rutile magnesium fluoride in P4_2/mnm was studied in HSE06@PBE, where its calculated E_g^dir equals 9.342 eV. When MgF2 (P42/mnm) is measured, the band gap is 12.0 eV.
Within DFT (LDA), 3C-silicon carbide is found to have a heat of formation of -0.28 eV per atom. As measured, it has a formation enthalpy of -65.3 kJ/mol (β, cubic, 298 K).
ScGaO3 in Pm-3m was studied in revPBE (remark: without LO-TO splitting), where its ω_max(Γ) equals 586 1/cm.
Within MS2, HgCdSe2 in P3m1 (at 1 GPa) is found to have an average volume per atom of 28.5 Å^3/atom.
Within DFT-PBE, La2FeBiO6 in R-3 (remark: not the ground state) is found to have a calculated density of 7.101 g/cm3, a mean NN distance of 2.156 Å, a cell parameter a of 6.053 Å, a lattice parameter c of 14.12 Å and a Bi-site bond length averaged over the 6 nearest neighbours of 2.375 Å.
Within GFN1-xTB (tight binding), PbSi6C7 in R3m (-1.5% biaxial strain in the (0001) plane) is found to have a calculated E_g^dir of 2.144 eV.
Within DFT-PBEsol, YScN2 in P-3m1 is found to have a cell parameter a of 3.303 Å, a lattice parameter c of 16.17 Å, a calculated density of 5.280 g/cm3 and a mean NN distance of 2.327 Å.
Mg3ZnGe2Si2N8 in P1 was studied in mBJ, where its calculated E_g^dir equals 4.477 eV.
Zr5S8Se2 in P-3m1 was studied in DFT-PBEsol (remark: doubtful: the gap is so narrow that the bands may be inverted), where its directionally averaged hole effective mass (harmonic mean) equals 0.294 m_0.
Sr2LaNbO6 in Pmm2 was studied in DFT-PBEsol, where its calculated band-gap energy equals 2.43 eV.
Within MACE-MPA-0 (machine-learned potential), Ba2SbTaO6 in P4/mmm is found to have a lowest optical-branch frequency at the BZ center (negative for an imaginary mode) of -150.0 1/cm.
Within HSE06@PBE, PbFCl-type SrFBr (+5.4% shear strain between [001] and [110]) is found to have a calculated E_g^dir of 6.328 eV.